- SnHf$_2$GeO$_8$ [P2]: DFT (PBEsol) energy of mixing from SnGe3O8 and SnHf3O8 in the P2 structure 13.58 meV/atom